DFT results

We ran r2SCAN on half-Heusler ScPtBi and found that its rms displacement along one axis at 298 K (Sc) is 0.078 Å, its rms displacement along one axis at 298 K (Pt) is 0.078 Å and its rms displacement along one axis at 298 K (Bi) is 0.073 Å. When BaAl2S4 (I422) is calculated with r2SCAN+rVV10, the rms displacement along one axis at 298 K (Ba) is 0.114 Å, the rms displacement along one axis at 298 K (Al) is 0.102 Å and the rms displacement along one axis at 298 K (S) is 0.108 Å. When CrMoO3 (R-3, rhombohedral) is calculated with r2SCAN+U, the rms displacement along one axis at 298 K (Cr) is 0.054 Å, the rms displacement along one axis at 298 K (Mo) is 0.054 Å and the rms displacement along one axis at 298 K (O) is 0.066 Å. When NH4CsF2 (Pnma, orthorhombic) is calculated with r2SCAN, the rms displacement along one axis at 298 K (Cs) is 0.168 Å, the rms displacement along one axis at 298 K (N) is 0.171 Å, the rms displacement along one axis at 298 K (H) is 0.207 Å and the rms displacement along one axis at 298 K (F) is 0.193 Å. We ran r2SCAN on Mg2(SeO3)F2 (Pnma) and found that its rms displacement along one axis at 298 K (Mg) is 0.078 Å, its rms displacement along one axis at 298 K (Se) is 0.070 Å, its rms displacement along one axis at 298 K (O) is 0.088 Å and its rms displacement along one axis at 298 K (F) is 0.090 Å. We ran r2SCAN on NaSr3BiO6 (R-3c) and found that its rms displacement along one axis at 298 K (Na) is 0.107 Å, its rms displacement along one axis at 298 K (Sr) is 0.082 Å, its rms displacement along one axis at 298 K (Bi) is 0.060 Å and its rms displacement along one axis at 298 K (O) is 0.095 Å. We ran r2SCAN on anti-NiAs-type rhodium monoboride and found that its rms displacement along one axis at 298 K (Rh) is 0.057 Å and its rms displacement along one axis at 298 K (B) is 0.075 Å. When MgCrBO4 (Pnma, orthorhombic) is calculated with r2SCAN+U, the rms displacement along one axis at 298 K (Mg) is 0.066 Å, the rms displacement along one axis at 298 K (Cr) is 0.054 Å, the rms displacement along one axis at 298 K (B) is 0.061 Å and the rms displacement along one axis at 298 K (O) is 0.062 Å. We ran r2SCAN on huntite-type erbium aluminium borate and found that its rms displacement along one axis at 298 K (Er) is 0.071 Å, its rms displacement along one axis at 298 K (Al) is 0.058 Å, its rms displacement along one axis at 298 K (B) is 0.063 Å and its rms displacement along one axis at 298 K (O) is 0.071 Å. We ran r2SCAN+rVV10 on orthorhombic silicon diphosphide (Pbam, orthorhombic) and found that its rms displacement along one axis at 298 K (Si) is 0.098 Å and its rms displacement along one axis at 298 K (P) is 0.101 Å. When Cu2CdGeTe2Se2 (C2) is calculated with r2SCAN+rVV10, the rms displacement along one axis at 298 K (Cu) is 0.137 Å, the rms displacement along one axis at 298 K (Cd) is 0.135 Å, the rms displacement along one axis at 298 K (Ge) is 0.102 Å, the rms displacement along one axis at 298 K (Te) is 0.110 Å and the rms displacement along one axis at 298 K (Se) is 0.110 Å. We ran r2SCAN+U on SmMn(SeO3)2Cl (P-1, triclinic) and found that its rms displacement along one axis at 298 K (Sm) is 0.085 Å, its rms displacement along one axis at 298 K (Mn) is 0.105 Å, its rms displacement along one axis at 298 K (Se) is 0.093 Å, its rms displacement along one axis at 298 K (Cl) is 0.116 Å and its rms displacement along one axis at 298 K (O) is 0.115 Å. We ran r2SCAN on Ba2Si (dibarium silicide) (Fm-3m, cubic) and found that its rms displacement along one axis at 298 K (Ba) is 0.139 Å and its rms displacement along one axis at 298 K (Si) is 0.129 Å. We ran r2SCAN+U on Cu2NiGeO4 (P2/m, monoclinic) and found that its rms displacement along one axis at 298 K (Cu) is 0.099 Å, its rms displacement along one axis at 298 K (Ni) is 0.065 Å, its rms displacement along one axis at 298 K (Ge) is 0.058 Å and its rms displacement along one axis at 298 K (O) is 0.068 Å. When BaSr11Al4O16F4 (P422, tetragonal) is calculated with r2SCAN, the rms displacement along one axis at 298 K (Ba) is 0.079 Å, the rms displacement along one axis at 298 K (Sr) is 0.084 Å, the rms displacement along one axis at 298 K (Al) is 0.066 Å, the rms displacement along one axis at 298 K (O) is 0.098 Å and the rms displacement along one axis at 298 K (F) is 0.106 Å. We ran r2SCAN on Zn5In2S8 (I-4m2) and found that its rms displacement along one axis at 298 K (Zn) is 0.112 Å, its rms displacement along one axis at 298 K (In) is 0.103 Å and its rms displacement along one axis at 298 K (S) is 0.101 Å. When LaCoSi (P4/nmm, tetragonal) is calculated with r2SCAN+rVV10, the rms displacement along one axis at 298 K (La) is 0.080 Å, the rms displacement along one axis at 298 K (Co) is 0.078 Å and the rms displacement along one axis at 298 K (Si) is 0.082 Å. We ran r2SCAN+U on BaNiIrO6 (P312, trigonal) and found that its rms displacement along one axis at 298 K (Ba) is 0.097 Å, its rms displacement along one axis at 298 K (Ni) is 0.073 Å, its rms displacement along one axis at 298 K (Ir) is 0.071 Å and its rms displacement along one axis at 298 K (O) is 0.097 Å. We ran r2SCAN on NaErS2 (R-3m) and found that its rms displacement along one axis at 298 K (Na) is 0.128 Å, its rms displacement along one axis at 298 K (Er) is 0.083 Å and its rms displacement along one axis at 298 K (S) is 0.087 Å. We ran r2SCAN on YMn2Ge2 (I4/mmm, tetragonal) and found that its rms displacement along one axis at 298 K (Y) is 0.085 Å, its rms displacement along one axis at 298 K (Mn) is 0.084 Å and its rms displacement along one axis at 298 K (Ge) is 0.081 Å. We ran r2SCAN on CaMg2Au (Cmcm) and found that its rms displacement along one axis at 298 K (Ca) is 0.114 Å, its rms displacement along one axis at 298 K (Mg) is 0.112 Å and its rms displacement along one axis at 298 K (Au) is 0.104 Å. We ran r2SCAN on NiCoCr4S8 (F-43m) and found that its rms displacement along one axis at 298 K (Ni) is 0.084 Å, its rms displacement along one axis at 298 K (Co) is 0.080 Å, its rms displacement along one axis at 298 K (Cr) is 0.077 Å and its rms displacement along one axis at 298 K (S) is 0.080 Å. We ran r2SCAN+U on Ca2NbWO6 (P2_1/c, monoclinic) and found that its rms displacement along one axis at 298 K (Ca) is 0.085 Å, its rms displacement along one axis at 298 K (Nb) is 0.056 Å, its rms displacement along one axis at 298 K (W) is 0.053 Å and its rms displacement along one axis at 298 K (O) is 0.083 Å. We ran r2SCAN on Rb2(H3PO4)(SeO4) (Pc, monoclinic) and found that its rms displacement along one axis at 298 K (Rb) is 0.156 Å, its rms displacement along one axis at 298 K (H) is 0.186 Å, its rms displacement along one axis at 298 K (P) is 0.137 Å, its rms displacement along one axis at 298 K (Se) is 0.130 Å and its rms displacement along one axis at 298 K (O) is 0.169 Å.